Calculations on Cmcm YSi(111) on P21/c Bi2O3(010) with r²SCAN+rVV10 (remark: this method failed a lab check: work of separation) yield a work of separation of 1.07 J/m².

With r²SCAN+rVV10, we obtain for P63/mmc ScAl3C3(0001) on Fd-3m MgAl2O4(111) a work of separation of 4.18 J/m², a shortest distance across of 2.02 Å and an interface dipole of 1.84 eV.

With r²SCAN+rVV10, we obtain for Ca2Ta2O7(110) on rhombohedral GeTe(11-20) a work of separation of 0.429 J/m², a shortest distance across of 1.90 Å and an interface dipole of -0.681 eV.

With r²SCAN+rVV10, we obtain for BaSiF6(11-20) on CuRhO2(01-12) a work of separation of 0.891 J/m², a shortest distance across of 2.17 Å and an interface dipole of -0.0206 eV.